formula	case	method	remark	result
interstitial O in amorphous In-Ga-O with an In/Ga atomic ratio of 2/1	at a site where it rests at charge 0 as a peroxide ion, with O bonded to Ga at 2.07 Å, In at 2.31 Å, In at 2.55 Å, and O bonded to In at 2.14 Å, In at 2.19 Å	DD-PBE0	a learned potential made the glass; not checked against measurements, and a related check on crystals missed; a single hole may be bound too weakly; one site in one model	effective correlation energy U -0.87 eV
nitrogen substituting for oxygen near the interface of amorphous HfO2 on amorphous SiO2	0.7 Å into the amorphous HfO2 from interface 1, at a site bonded to 1 Hf + 1 Si	DFT (r2SCAN)	one site in one model; the same calculation in HSE06 missed its lab check	U_eff (q = 0) 0.13 eV
interstitial-type O defect near the boundary of non-crystalline ZrO2 on non-crystalline Al2O3	3.2 Å into the amorphous ZrO2 from interface 2, bonded to 2 O at charge +2, bonded to 3 Zr at charge -2	HISS	one site in one model; its depth differs with its charge; the same calculation in HSE06 missed its lab check	U_eff (q = +1) 0.27 eV
O interstitial near where SiO2 meets the (1-100) face of GaN	0.5 Å into the amorphous SiO2 from interface 1, bonded to 2 Si at charge 0, bonded to 2 Si at charge -2	hybrid DFT (HSE06)	one site in one model; the defect moves or rebonds away from this site; not converged with the cell's size; this method missed its lab check	U_eff (q = -1) -0.88 eV